DFT results

SiNBr (Pca2_1) | HSE | calculated VBM–CBM gap: 5.68 eV
AuCuTl2Te2 (Pmn2_1) | HSE | calculated VBM–CBM gap: 0.58 eV
V2CN (R3m) | r²SCAN | calculated VBM–CBM gap: 0.00 eV
AcLaN3 (I2_13) | HSE | calculated VBM–CBM gap: 0.55 eV
Li5Mo6O12 (P-1) | r2SCAN+U | calculated VBM–CBM gap: 1.23 eV
Ni2CoSn (Cmcm) | GGA-PBEsol | calculated VBM–CBM gap: 0.00 eV
SnLiCsAs2 (I-4m2) | HSE | calculated VBM–CBM gap: 0.75 eV
PaYO4 (I4_1/amd) | HSE | calculated VBM–CBM gap: 4.53 eV
Ga2Pt3Y (P6mm) | r²SCAN | calculated VBM–CBM gap: 0.00 eV
BiAsTeSe2 (P21/c) | HSE | calculated VBM–CBM gap: 1.36 eV
TlDy (Pm-3m) | r²SCAN (remark: 4f levels left out) | calculated VBM–CBM gap: 0.00 eV
FeB2O3F2 (C2) | r2SCAN+U | calculated VBM–CBM gap: 2.10 eV
Sn2Pd2VSc (I-42d) | HSE | calculated VBM–CBM gap: 0.88 eV
PaLuBa2O6 (Fm-3m) | DD-r2SCANH with spin-orbit coupling | calculated VBM–CBM gap: 6.14 eV
PbCa2I6 (P-3m1) | HSE | calculated VBM–CBM gap: 3.30 eV
RhNa3H4 (I4/mmm) | PBE0 | calculated VBM–CBM gap: 2.15 eV
CaTi2O4 (I4122) | r²SCAN | calculated VBM–CBM gap: 0.63 eV
Rb2C2O4 (Cmmm) | HSE | calculated VBM–CBM gap: 4.60 eV
IrFe4P (P-3m1) | r²SCAN | calculated VBM–CBM gap: 0.00 eV
Cs2TlInF6 (Fm-3m) | PBE0 | calculated VBM–CBM gap: 6.21 eV
HfLaSbO6 (P6_322) | HSE | calculated VBM–CBM gap: 5.39 eV
NiTeSe (P3m1) | GGA-PBE | calculated VBM–CBM gap: 0.00 eV
Fe4Sr2CP3 (Amm2) | r²SCAN | calculated VBM–CBM gap: 0.00 eV
CdLaSbO (P4/nmm) | HSE | calculated VBM–CBM gap: 1.36 eV